First-principles data

| crystal | case | method | remark | result |
|---|---|---|---|---|
| F substituting for one Si atom at a depth of 3.0 Å in Si-terminated NiSi2(111) | F relaxes off the site | RPBE on rescaled rev-vdW-DF2 geometries | the same calculation in rev-vdW-DF2 missed its lab check on pure metals | E_sub (F from HF(g) − ½H2(g), Si to Si(s)) 1.68 eV; segregation energy E_seg with respect to the same type of site at a depth of 4.6 Å (negative if this site is favoured) -0.32 eV |
| Mo in place of one Si atom in the top plane of the Co/Si-terminated CoSi2(110) surface | Mo relaxes off the site | BEEF-vdW on rescaled rev-vdW-DF2 geometries | the same calculation in rev-vdW-DF2 missed its lab check on pure metals | substitutional energy of Mo at the Si site (μ_Mo and μ_Si from the pure solids) 1.11 eV; segregation energy E_seg with respect to the same type of site at a depth of 3.8 Å (negative if this site is favoured) 0.33 eV |
| B in place of one Ti atom 4.0 Å below the Al-terminated Al3Ti(110) surface | B relaxes off the site | BEEF-vdW on rescaled rev-vdW-DF2 geometries | the same calculation in rev-vdW-DF2 missed its lab check on pure metals | reaction energy of B-for-Ti substitution by BH3 gas, with 3/2 H2(g) and solid Ti as by-products 2.40 eV |
| Ti substituting for one Ir atom 2.2 Å beneath the stepped Ir(211) surface | - | r2SCAN+rVV10 on rescaled rev-vdW-DF2 geometries | the same calculation in rev-vdW-DF2 missed its lab check on pure metals | substitutional energy of Ti at the Ir site (μ_Ti and μ_Ir from the pure solids) -3.25 eV; segregation energy E_seg with respect to the same type of site at a depth of 4.6 Å (negative if this site is favoured) -0.55 eV |
| one N atom filling a single Nb vacancy 4.1 Å beneath the Si-terminated (10-12) facet of NbSi2 | N relaxes off the site | r2SCAN+rVV10 on rescaled rev-vdW-DF2 geometries | the same calculation in rev-vdW-DF2 missed its lab check on pure metals | reaction energy of N-for-Nb substitution by NH3 gas, with 3/2 H2(g) and solid Nb as by-products 5.39 eV |
| Ni/Si-terminated NiSi(010) with one Ni atom 0.1 Å below the surface replaced by C | axes b < a < c, C relaxes off the site | r2SCAN+rVV10 on rescaled rev-vdW-DF2 geometries | the same calculation in rev-vdW-DF2 missed its lab check on pure metals; a host atom moved far off its site | substitution energy with C referenced to gas-phase CH4 minus 2 H2 and Ni to ferromagnetic bulk Ni 2.77 eV; segregation energy E_seg with respect to the same type of site at a depth of 5.0 Å (negative if this site is favoured) -1.95 eV |
| one Si atom filling a single Ta vacancy 4.0 Å beneath the Al-terminated (110) facet of Al3Ta | Si relaxes off the site | rev-vdW-DF2 | this method missed its lab check on pure metals | substitutional energy of Si at the Ta site (μ_Si and μ_Ta from the pure solids) 2.22 eV |
| Al in place of one Ir atom 4.4 Å below the Al/Ir-terminated IrAl(110) surface | - | BEEF-vdW on rescaled rev-vdW-DF2 geometries | the same calculation in rev-vdW-DF2 missed its lab check on pure metals | substitutional energy of Al at the Ir site (μ_Al and μ_Ir from the pure solids) 1.90 eV |
| Si substituting for one Al atom at a depth of 5.8 Å in Al-terminated RuAl(100) | - | rev-vdW-DF2 | this method missed its lab check on pure metals | substitutional energy of Si at the Al site (μ_Si and μ_Al from the pure solids) -0.36 eV |
| substitutional C at a site 1.8 Å below the Rh(100) surface | C relaxes off the site | r2SCAN+rVV10 on rescaled rev-vdW-DF2 geometries | the same calculation in rev-vdW-DF2 missed its lab check on pure metals | substitutional incorporation energy (C supplied by gaseous CH4 minus 2 H2, displaced Rh going to crystalline Rh) 2.08 eV; segregation energy E_seg with respect to the same type of site at a depth of 3.7 Å (negative if this site is favoured) -1.70 eV |
| substitutional Ti at a site 5.4 Å below the Cu(100) surface | - | r2SCAN+rVV10 on rescaled rev-vdW-DF2 geometries | the same calculation in rev-vdW-DF2 missed its lab check on pure metals | substitutional energy of Ti at the Cu site (μ_Ti and μ_Cu from the pure solids) 0.17 eV |
| substitutional As at a site 4.7 Å below the Al(111) surface | - | BEEF-vdW on rescaled rev-vdW-DF2 geometries | the same calculation in rev-vdW-DF2 missed its lab check on pure metals | reaction energy of As-for-Al substitution by AsH3 gas, with 3/2 H2(g) and solid Al as by-products -0.12 eV |
| Br incorporated at one Si lattice site in the surface plane of CoSi(100) with mixed Co–Si termination | Br relaxes off the site | rev-vdW-DF2 | this method missed its lab check on pure metals; the clean slab may be magnetic | E_sub (Br from HBr(g) − ½H2(g), Si to Si(s)) 0.02 eV |
| Ru_Al in CuAl2(001) (θ phase, Al termination, depth 4.7 Å) | - | r2SCAN+rVV10 on rescaled rev-vdW-DF2 geometries | the same calculation in rev-vdW-DF2 missed its lab check on pure metals | substitutional energy of Ru at the Al site (μ_Ru and μ_Al from the pure solids) -0.25 eV |
| In in place of one Co atom in the top plane of the ferromagnetic Co(0001) surface | In relaxes off the site | BEEF-vdW on rescaled rev-vdW-DF2 geometries | the same calculation in rev-vdW-DF2 missed its lab check on pure metals | reaction energy for substituting In for Co, consuming InH3(g) and releasing 3/2 H2(g) and ferromagnetic Co(s) -2.75 eV; segregation energy E_seg with respect to the same type of site at a depth of 4.0 Å (negative if this site is favoured) -1.96 eV |
| Ru/Si-terminated RuSi(110) (CsCl structure) with one Si atom at a depth of 2.1 Å replaced by B | - | RPBE on rescaled rev-vdW-DF2 geometries | the same calculation in rev-vdW-DF2 missed its lab check on pure metals | reaction energy of B-for-Si substitution by BH3 gas, with 3/2 H2(g) and solid Si as by-products 0.77 eV; segregation energy E_seg with respect to the same type of site at a depth of 4.2 Å (negative if this site is favoured) -0.04 eV |
| substitutional Cu at a site 4.6 Å below the Nb(110) surface | - | rev-vdW-DF2 | this method missed its lab check on pure metals | substitutional energy of Cu at the Nb site (μ_Cu and μ_Nb from the pure solids) 0.38 eV |
| W on Ta's site in amorphous Ta50C25N25 | mean over sites | DFT (r2SCAN) | not checked against measurements; a learned potential made the glass | substitutional defect formation energy (bulk W and bulk Ta reservoirs) 1.29 eV |
| In in place of one Al atom 2.7 Å below the Al-terminated γ-TiAl(110) surface | indices of the four-atom cell | BEEF-vdW on rescaled rev-vdW-DF2 geometries | the same calculation in rev-vdW-DF2 missed its lab check on pure metals | reaction energy of In-for-Al substitution by InH3 gas, with 3/2 H2(g) and solid Al as by-products -1.23 eV; segregation energy E_seg with respect to the same type of site at a depth of 5.5 Å (negative if this site is favoured) -0.02 eV |
| substitutional Sb at a site 2.3 Å below the Pt(111) surface | - | RPBE on rescaled rev-vdW-DF2 geometries | the same calculation in rev-vdW-DF2 missed its lab check on pure metals | reaction energy of Sb-for-Pt substitution by SbH3 gas, with 3/2 H2(g) and solid Pt as by-products -1.96 eV; segregation energy E_seg with respect to the same type of site at a depth of 4.6 Å (negative if this site is favoured) -0.33 eV |
| Ru substituting for Pd in amorphous Pd80Si20 | mean over sites | PBEsol on r2SCAN geometries | not checked against measurements; a learned potential made the glass | substitutional defect formation energy (bulk Ru and bulk Pd reservoirs) 1.25 eV |
| Zn in place of one Mo atom 4.0 Å below the stepped Mo(321) surface | - | rev-vdW-DF2 | this method missed its lab check on pure metals | substitutional energy of Zn at the Mo site (μ_Zn and μ_Mo from the pure solids) 0.54 eV |
| Mo in place of one Si atom 5.4 Å below the Si-terminated C49-TiSi2(021) surface | axes a < c < b | rev-vdW-DF2 | this method missed its lab check on pure metals; the real surface would probably be partly covered by its own adatoms | substitutional energy of Mo at the Si site (μ_Mo and μ_Si from the pure solids) 1.52 eV |
| As_Mo in MoSi2(10-11) (hexagonal, Si termination, site depth 1.7 Å) | As relaxes off the site | RPBE on rescaled rev-vdW-DF2 geometries | the same calculation in rev-vdW-DF2 missed its lab check on pure metals; metastable, as the impurity lies lower away from the site | reaction energy of As-for-Mo substitution by AsH3 gas, with 3/2 H2(g) and solid Mo as by-products 1.51 eV; segregation energy E_seg with respect to the same type of site at a depth of 4.6 Å (negative if this site is favoured) -2.85 eV |
| Ti in place of one Si atom 0.4 Å below the Si-terminated TaSi2(10-12) surface | - | BEEF-vdW on rescaled rev-vdW-DF2 geometries | the same calculation in rev-vdW-DF2 missed its lab check on pure metals | substitutional energy of Ti at the Si site (μ_Ti and μ_Si from the pure solids) 0.87 eV; segregation energy E_seg with respect to the same type of site at a depth of 4.2 Å (negative if this site is favoured) -0.10 eV |
| single Sb-for-Rh substitution 3.3 Å deep in Si-terminated RhSi(011) (MnP prototype) | axes b < a < c | rev-vdW-DF2 | this method missed its lab check on pure metals; a whole plane shifted sideways, so it may depend on the slab's size; metastable, as a structure with a displaced host atom lies lower | reaction energy of Sb-for-Rh substitution by SbH3 gas, with 3/2 H2(g) and solid Rh as by-products 1.93 eV |
| substitutional Cu on the Si site 0.6 Å below the Ni-terminated δ-Ni2Si(100) surface | axes b < a < c | BEEF-vdW on rescaled rev-vdW-DF2 geometries | the same calculation in rev-vdW-DF2 missed its lab check on pure metals; the clean slab may be magnetic | substitutional energy of Cu at the Si site (μ_Cu and μ_Si from the pure solids) 1.85 eV |
| one Sn atom filling a single Mo vacancy 4.1 Å beneath the Si-terminated (110) facet of Mo3Si | - | RPBE on rescaled rev-vdW-DF2 geometries | the same calculation in rev-vdW-DF2 missed its lab check on pure metals | E_sub (Sn replacing Mo, solid α-Sn and solid Mo references) 2.91 eV |
| Sb in place of one Ti atom in the top plane of the Ti(0001) surface | - | RPBE on rescaled rev-vdW-DF2 geometries | the same calculation in rev-vdW-DF2 missed its lab check on pure metals; magnetic, but relaxed without spin | reaction energy of Sb-for-Ti substitution by SbH3 gas, with 3/2 H2(g) and solid Ti as by-products -3.79 eV |
| Mo in place of one Ru atom 2.1 Å below the Ru(0001) surface | - | rev-vdW-DF2 | this method missed its lab check on pure metals | substitutional energy of Mo at the Ru site (μ_Mo and μ_Ru from the pure solids) -0.61 eV; segregation energy E_seg with respect to the same type of site at a depth of 4.2 Å (negative if this site is favoured) -0.38 eV |
| Ni in place of one Si atom 2.7 Å below the Si-terminated IrSi(011) surface | axes b < a < c | rev-vdW-DF2 | this method missed its lab check on pure metals | energy of substituting an atom from ferromagnetic solid nickel for silicon, with the removed atom going to solid silicon 2.79 eV; segregation energy E_seg with respect to the same type of site at a depth of 4.5 Å (negative if this site is favoured) 0.12 eV |
| Al/Sc-terminated Al3Sc(111) with one Al atom 2.5 Å below the surface replaced by P | - | RPBE on rescaled rev-vdW-DF2 geometries | the same calculation in rev-vdW-DF2 missed its lab check on pure metals | reaction energy of P-for-Al substitution by PH3 gas, with 3/2 H2(g) and solid Al as by-products -0.08 eV; segregation energy E_seg with respect to the same type of site at a depth of 4.9 Å (negative if this site is favoured) -0.26 eV |